PBEsol+SOC run on Fe14CoNi in I4/mmm, no. 139 finished: density of states within about 0.4 eV of the Fermi energy = 0.944 states/eV per atom, largest local spin magnetic moment μ_spin = 2.411 Bohr magnetons, maximum on-site orbital magnetic moment (absolute value) = 0.073 Bohr magnetons
PBEsol run on TaNb2W2Mo in Amm2, no. 38, neutral vacancy on the Mo sublattice, periodic cell with 24 atoms finished: density of states within about 0.4 eV of the Fermi energy = 0.802 states/eV per atom
PBEsol run on VRh2Ga in I4/mmm, no. 139, neutral Ga-on-vanadium antisite defect, 32-atom simulation cell, with respect to the elemental phases finished: formation energy E_f = -0.07 eV
r²SCAN+SOC run on ZrS in P4/nmm, Sc substituting for Zr, 1 in 16 finished: substitution energy E_sub = -0.77 eV
vdW-DF2 run on Mg14NbBi in P-6m2, no. 187, neutral vacancy on the Mg sublattice (next to 12 Mg), periodic cell with 48 atoms finished: density of states within about 0.4 eV of the Fermi energy = 0.488 states/eV per atom
r²SCAN+D3(BJ) run on In3GaSe4 in R3m, Sn substituting for In (site 2 of 3), 1 in 12 (remark: doubtful: the moment doesn't fit the electron count, so bands are partly filled on this k-mesh) finished: total spin moment per cell = 0.693 Bohr magnetons, largest local spin magnetic moment μ_spin = 0.098 Bohr magnetons
LDA run on Mg10Zn2Sc in P1, close pair finished: density of states within about 0.4 eV of the Fermi energy = 0.414 states/eV per atom, pair binding energy (negative = bound) = 0.126 eV
HSE06 run on Sr2NiPt3Si4 in P-4m2, no. 115 finished: atomic volume = 17.8 Å3/atom
PBEsol run on Zr5NbC5 in C2/m, no. 12, (100) face, 14.7 Å thick film finished: density of states within about 0.2 eV of the Fermi energy = 0.405 states/eV per atom
LDA run on KScSe2 in R-3m, (11-20) surface, 5.9 Å film (remark: doubtful: it includes the strain energy of another functional's geometry) finished: surface formation energy = 0.73 J m⁻²
r²SCAN run on ordered Sc2Te0.25Se0.75 in Amm2, no. 38 finished: average nearest-neighbor distance around Se (CN = 9) = 2.875 Å
LDA run on CaMg5P4 in P-3m1, no. 164, (11-20) face, 8.4 Å thick film (remark: doubtful: it includes the strain energy of another functional's geometry) finished: surface formation energy = 1.02 J m⁻²
HSE06 run on ordered In0.75Ga0.25As0.75P0.25 in P4/mmm, no. 123 finished: density of states within about 0.4 eV of the Fermi energy = 0.428 states/eV per atom
optB86b-vdW run on NiSeS in P213, no. 198, (001) face, 14.2 Å thick film finished: density of states within about 0.2 eV of the Fermi energy = 0.721 states/eV per atom
PBEsol+DMFT run on LaFeSi2 in P21/m, no. 11 finished: max. long-lived d moment (PM state) = 0.228 Bohr magnetons, maximum equal-time d-shell moment = 1.730 Bohr magnetons, quasiparticle mass renormalisation = 1.267
r²SCAN+rVV10 run on Y3PtAl3Ge2 in P-62m, no. 189, neutral interstitial Pt, 27-atom simulation cell, with respect to the elemental phases finished: formation energy E_f = 1.90 eV